Computed values

Q: What does PBEsol on HSE06 geometries give for Ga on Al's site next to a vacancy of Al in alpha-Al2O3 in R-3c (charge -2, spin 1/2, about C1 symmetry, nucleus: Al with 6 O at 1.90 to 1.94 Å, part of the defect, 3.79 Å from the atom with the most spin) (remark: the isotropic part lacks core polarization)?
A: The isotropic ²⁷Al hyperfine coupling a is -0.72 MHz and the axial ²⁷Al hyperfine coupling b (A∥ = a + 2b) is 0.26 MHz.

Task: estimate the PBEsol on HSE06 geometries result for the complex formed by Be replacing Al and a vacant Al site in 2H-AlN (charge -1, spin 3/2, about Cs symmetry, nucleus: Al with 4 N at 1.85 to 1.90 Å, 3.79 Å from the atom with the most spin, mean of 2 alike) (remark: a state with opposed spins is lower; the ground state is unsure; the isotropic part lacks core polarization).
Answer: isotropic ²⁷Al hyperfine coupling a -6.27 MHz and axial ²⁷Al hyperfine coupling b (A∥ = a + 2b) 0.42 MHz